Ca2MgRh4P3 [P-4m2] was studied in r2SCAN, where its minimum rhodium–phosphorus bond distance d_min equals 2.25 Å, its minimum magnesium–rhodium bond distance d_min equals 2.52 Å and its minimum calcium–rhodium bond distance d_min equals 3.02 Å.
C4H4N8O2 [P21/c] was studied in r²SCAN+rVV10, where its per-atom electron population of the occupied C(2p) states equals 2.1, its VBM-referenced center of mass of the occupied C 2p partial DOS equals -6.21 eV, its per-atom electron population of the occupied H(1s) states equals 0.6, its VBM-referenced center of mass of the occupied H 1s partial DOS equals -7.78 eV, its per-atom electron population of the occupied O(2p) states equals 4.7 and its VBM-referenced center of mass of the occupied O 2p partial DOS equals -3.34 eV.
Ca2AgIn3 [Pmm2] was studied in r2SCAN, where its formation energy from the elements equals -0.5 eV atom⁻¹.
Ac2CoScO6 [C2/m] was studied in r²SCAN+U, where its mean Co Bader volume equals 7.1 Å^3, its mean Sc Bader volume equals 7.7 Å^3, its mean Ac Bader volume equals 19.9 Å^3 and its mean O Bader volume equals 11.8 Å^3.